crystal & space group & case & method & remark & result \\
\hline
CaGa$_2$In$_2$ & I4/mmm, tetragonal & neutral In antisite on the Ga site (In$_{\mathrm{Ga}}$), 25-atom cell, from the pure elements & HSE06 & doubtful: it includes the strain energy of another functional's geometry & E$_{form}$ 0.33 eV \\
BaBiO$_6$Rh & P312, trigonal & (11$\bar{2}$0) face, 8.1 Å film & PBEsol & - & avg. NN distance r$_{NN}$ 1.979 Å; film thickness t from the outermost nuclear positions 7.814 Å; minimum distance between any two atoms 1.723 Å \\
Al$_4$N$_3$P & P3m1, trigonal & - & PBEsol & - & B$_0$ 151 GPa \\
CaScNi2Al4 & Amm2 & - & PET-OMat-S (machine-learned potential) & - & heat of formation -0.53 eV atom⁻¹ \\
VMnCo4Ga2 & R-3m & - & PBEsol+DMFT & - & maximum PM-phase persistent d-shell moment 3.434 μB; instantaneous d-shell moment (maximum over sites) 3.613 μB \\
PdCuIn4 & I422 & - & r²SCAN & - & DOS near E$_F$ (about ±0.4 eV) 0.375 states/eV per atom \\
Br$_6$IK & P$\bar{1}$, triclinic & neutral Br monovacancy (V$_{\mathrm{Br}}$) (next to 1 I), 24-atom cell & PBE0 & - & calculated largest gap near E$_F$ 2.461 eV; calculated energy separation between the highest filled and lowest empty states 2.461 eV; cell spin magnetic moment 1 μB; largest local magnetic moment (spin contribution) 0.395 μB \\
InNbZr$_2$ & P4/mmm, tetragonal & (110) face, 7.5 Å film & rMS-RPBEl & doubtful: it includes the strain energy of another functional's geometry & surface energy per unit area 1.62 J/m² \\
AlIrLa & P$\bar{6}$2m, hexagonal & (10$\bar{1}$0) face, 18.3 Å film & vdW-DF-C09 & - & DOS near E$_F$ (about ±0.2 eV) 0.715 states/eV per atom \\
HfFe5 & F-43m & - & WC & - & DOS near E$_F$ (about ±0.4 eV) 0.984 states/eV per atom; spin polarization P close to the Fermi level -25.66 %; largest local magnetic moment (spin contribution) 2.727 μB \\
BaCa$_2$Mg & C2/m, monoclinic & La-on-Ba substitution (La$_{\mathrm{Ba}}$), 1 in 8 & HSE06 & - & DOS near E$_F$ (about ±0.4 eV) 0.897 states/eV per atom \\
O$_6$Pt$_2$Sn & C2/m, monoclinic & two-dimensional structure, 2 layers & HSE06+D3 & - & avg. NN distance r$_{NN}$ 2.020 Å; thickness d from the bottommost to the topmost atom 6.370 Å; average interlayer spacing 4.421 Å \\
Ge$_6$PbSi$_5$ & P3m1, trigonal & Bi-on-Ge substitution (Bi$_{\mathrm{Ge}}$) (site 2 of 6), 1 in 18 & PBEsol & - & substitution energy 0.99 eV \\
Cd$_5$S$_2$Se$_2$Te & Cm, monoclinic & (010) face, 8.6 Å film & r²SCAN & - & calculated band gap 1.92 eV \\
C$_4$TaTi$_4$V$_3$ & R3m, rhombohedral & Mg-on-Ti substitution (Mg$_{\mathrm{Ti}}$) (site 2 of 2), 1 in 8 & SevenNet-l3i5 (machine-learned potential) & - & substitution energy 1.57 eV \\
CoSbSc$_4$ & C2/c, monoclinic & neutral Sc monovacancy (V$_{\mathrm{Sc}}$) (12-fold site), 24-atom cell, from the pure elements & r2SCAN+SOC & doubtful: it includes the strain energy of another functional's geometry & E$_{form}$ 2.05 eV \\